Simulation summary

NiCoFe2 (space group No. 123), under uniaxial strain of -0.5% in the [001] direction
functional: LAK
density of states N(E) averaged over approximately E_F ± 0.2 eV: 0.879 states/eV per atom
mean Fermi velocity ⟨v_F⟩: 3.364 10⁵ m/s
spin polarization near E_F: -70.89 %
maximum local spin moment: 3.022 Bohr magnetons

MoWTe2S2, two-dimensional structure
functional: r2SCAN
density of states N(E) averaged over approximately E_F ± 0.2 eV: 0.319 states/eV per atom

Al2Zn (space group No. 164), -3% (0001) biaxial strain, out-of-plane dimension fixed
functional: WC
density of states N(E) averaged over approximately E_F ± 0.2 eV: 0.349 states/eV per atom
mean Fermi velocity ⟨v_F⟩: 12.56 10⁵ m/s

NiCo2Si6 (space group No. 164), biaxial ε_∥ = -1.5%, (0001) plane
functional: PBEsol
density of states N(E) averaged over approximately E_F ± 0.2 eV: 0.238 states/eV per atom
mean in-plane stress (negative in compression): -5.383 GPa

Ta2NbO6 (space group No. 164), biaxial ε_∥ = +2.4%, (0001) plane
functional: r2SCAN
density of states N(E) averaged over approximately E_F ± 0.2 eV: 0.481 states/eV per atom
E_strained − E_unstrained: 13.22 meV per atom
mean in-plane stress (negative in compression): 8.343 GPa

VNb (space group No. 65), biaxial ε_∥ = +1.2%, (010) plane
functional: LAK
density of states N(E) averaged over approximately E_F ± 0.2 eV: 1.607 states/eV per atom
mean Fermi velocity ⟨v_F⟩: 3.858 10⁵ m/s
E_strained − E_unstrained: 3.643 meV per atom
mean in-plane stress (negative in compression): 2.667 GPa

Al2TaSc (space group No. 31), +2% (001) biaxial strain, out-of-plane dimension fixed
functional: PBEsol
density of states N(E) averaged over approximately E_F ± 0.2 eV: 0.644 states/eV per atom
E_strained − E_unstrained: 9.984 meV per atom
mean in-plane stress (negative in compression): 4.294 GPa

face-centered tetragonal In, biaxial ε_∥ = -1.5%, (001) plane
functional: PBE
density of states N(E) averaged over approximately E_F ± 0.2 eV: 0.479 states/eV per atom
mean Fermi velocity ⟨v_F⟩: 13.95 10⁵ m/s

Al2IrMn (space group No. 123), keeping the MnNiAl2 lattice
functional: r2SCAN
density of states N(E) averaged over approximately E_F ± 0.2 eV: 0.467 states/eV per atom
mean Fermi velocity ⟨v_F⟩: 4.086 10⁵ m/s
spin polarization near E_F: -75.20 %
maximum local spin moment: 1.915 Bohr magnetons

BiSe (space group No. 186)
functional: r2SCAN+D4
density of states N(E) averaged over approximately E_F ± 0.2 eV: 0.676 states/eV per atom

Co4C2AsCl (space group No. 187), under an applied pressure of 8 GPa
functional: revTPSS
density of states N(E) averaged over approximately E_F ± 0.2 eV: 0.393 states/eV per atom

tetragonal perovskite RuSrO3 (space group No. 140)
functional: r2SCAN
density of states N(E) averaged over approximately E_F ± 0.2 eV: 0.250 states/eV per atom
spin polarization near E_F: -85.83 %
maximum local spin moment: 1.431 Bohr magnetons
experimental value: RuSrO3 (perovskite, Pnma): ordered moment = 1.4 μB (for Ru, neutron diffraction)

TaNBr (space group No. 65), under an applied pressure of 16 GPa
functional: PBE
density of states N(E) averaged over approximately E_F ± 0.2 eV: 0.358 states/eV per atom

Pd5B (space group I4/mmm), -1.2% uniaxial strain along [110]
functional: PBE
density of states N(E) averaged over approximately E_F ± 0.2 eV: 0.733 states/eV per atom
E_strained − E_unstrained: 1.195 meV per atom
uniaxial normal stress (compression negative): -2.034 GPa

Cu (space group Fm-3m)
functional: WC
density of states N(E) averaged over approximately E_F ± 0.2 eV: 0.309 states/eV per atom
mean Fermi velocity ⟨v_F⟩: 10.74 10⁵ m/s

ZrHfN2 (space group P-6m2)
functional: r2SCAN+rVV10
density of states N(E) averaged over approximately E_F ± 0.2 eV: 0.248 states/eV per atom

LiNaGe2 (space group No. 44)
functional: SCAN
density of states N(E) averaged over approximately E_F ± 0.2 eV: 0.115 states/eV per atom

SiSn (space group No. 225)
functional: LDA
density of states N(E) averaged over approximately E_F ± 0.2 eV: 0.536 states/eV per atom
mean Fermi velocity ⟨v_F⟩: 12.88 10⁵ m/s
G_Hill: 26.17 GPa
Young's modulus (Voigt–Reuss–Hill average): 70.18 GPa
Hill-averaged Poisson ratio: 0.341
polycrystalline longitudinal elastic wave velocity v_l: 4.398 km s⁻¹

IrLaSi3 (space group No. 107), biaxial ε_∥ = -1.5%, (110) plane
functional: PBEsol
density of states N(E) averaged over approximately E_F ± 0.2 eV: 0.325 states/eV per atom
E_strained − E_unstrained: 6.238 meV per atom
mean in-plane stress (negative in compression): -3.756 GPa

Ag2Na3 (space group No. 123), sheared by +1.5% between the [100] and [001] axes
functional: PBEsol
density of states N(E) averaged over approximately E_F ± 0.2 eV: 0.283 states/eV per atom
E_strained − E_unstrained: 0.208 meV per atom
shear stress: 0.173 GPa

WMoC2 (space group Pmm2), -0.8% uniaxial strain along [010]
functional: PW91
density of states N(E) averaged over approximately E_F ± 0.2 eV: 0.188 states/eV per atom
mean Fermi velocity ⟨v_F⟩: 5.020 10⁵ m/s

Cu2SnZnO4 (space group No. 107)
functional: rev-vdW-DF2
density of states N(E) averaged over approximately E_F ± 0.2 eV: 0.303 states/eV per atom

Al4RhCo3 (space group No. 229), biaxial ε_∥ = -2.25%, (110) plane
functional: PBEsol
density of states N(E) averaged over approximately E_F ± 0.2 eV: 0.391 states/eV per atom

Au2Bi (space group Fd-3m), at 1 GPa
functional: PBE
density of states N(E) averaged over approximately E_F ± 0.2 eV: 0.228 states/eV per atom

Ga4Na (space group No. 139), biaxial ε_∥ = -1.2%, (001) plane
functional: LDA
density of states N(E) averaged over approximately E_F ± 0.2 eV: 0.209 states/eV per atom

TaTi (space group No. 221)
functional: SCAN
density of states N(E) averaged over approximately E_F ± 0.2 eV: 1.897 states/eV per atom
mean Fermi velocity ⟨v_F⟩: 3.967 10⁵ m/s

PbSi5 (space group No. 156)
functional: PBE
density of states N(E) averaged over approximately E_F ± 0.2 eV: 0.146 states/eV per atom

W2VNb (space group No. 10)
functional: PBE
density of states N(E) averaged over approximately E_F ± 0.2 eV: 0.810 states/eV per atom
mean Fermi velocity ⟨v_F⟩: 4.785 10⁵ m/s
G_Hill: 76.89 GPa
Young's modulus (Voigt–Reuss–Hill average): 208.1 GPa
Hill-averaged Poisson ratio: 0.353
polycrystalline longitudinal elastic wave velocity v_l: 5.041 km s⁻¹

Pb5C3Ge2 (space group No. 156), under an applied pressure of 3 GPa
functional: rev-vdW-DF2
density of states N(E) averaged over approximately E_F ± 0.2 eV: 0.291 states/eV per atom

Ta3Ge4Si2 (space group No. 21), under uniaxial strain of -2% in the [001] direction
functional: r2SCAN
density of states N(E) averaged over approximately E_F ± 0.2 eV: 0.334 states/eV per atom
E_strained − E_unstrained: 8.859 meV per atom
uniaxial normal stress (compression negative): -9.167 GPa

rock-salt SnC
functional: PW91
density of states N(E) averaged over approximately E_F ± 0.2 eV: 0.500 states/eV per atom
mean Fermi velocity ⟨v_F⟩: 6.752 10⁵ m/s

W2NbCN2 (space group No. 156)
functional: r2SCAN
density of states N(E) averaged over approximately E_F ± 0.2 eV: 0.314 states/eV per atom